Calculations on oxygen vacancy with incorporated nitrogen near the interface of amorphous SiO₂ on amorphous InGaZnO₄, model 2 (1.2 angstroms inside the InGaZnO₄ (amorphous) from interface 1) with HISS (remark: one site in one model; the defect moves or rebonds away from this site; includes a wider rearrangement of the stack; an unsure charge correction; its depth differs with its charge; the same calculation in HSE06 missed its lab check) yield a (+5/+4) charge transition level above the a-InGaZnO₄ VBM of 1.75 eV.